Simulation summary

RuCl₂(CO)₃ adsorbed on Ru(0001) already carrying 15.7 Zn adatoms per square nanometre (1.02 nm² cell) was studied in RPBE//rev-vdW-DF2 (remark: the same calculation in rev-vdW-DF2 missed its lab check on clean surfaces; it may split as it lands; an adsorbed state may be short-lived), where its E_ads − E_ads(clean surface), positive if weaker equals 1.96 eV.